Calculated properties

Pt3In2 (space group P6_3/mmc) was studied in r²SCAN + spin-orbit coupling (remark: The undoped crystal's own electrons and holes change the coefficient by 10 μV/K or more up to 10²¹ per cm³ at 300 K, up to 10²¹ at 600 K and up to 10²¹ at 900 K, and the second set's often at heavier doping and lower temperature too. Those values, of which some even have their sign reversed, hang on the overlap, and on giving electrons and holes the same relaxation time), where its undoped electrical conductivity over relaxation time along the a axis at 300 K equals 94 ×10¹⁸ per Ω m s, its undoped electrical conductivity over relaxation time along the a axis at 600 K equals 100 ×10¹⁸ per Ω m s, its undoped electrical conductivity over relaxation time along the a axis at 900 K equals 110 ×10¹⁸ per Ω m s, its c-axis electrical conductivity per relaxation time σ/τ of the undoped material at 300 K equals 130 ×10¹⁸ per Ω m s, its c-axis electrical conductivity per relaxation time σ/τ of the undoped material at 600 K equals 140 ×10¹⁸ per Ω m s and its c-axis electrical conductivity per relaxation time σ/τ of the undoped material at 900 K equals 160 ×10¹⁸ per Ω m s.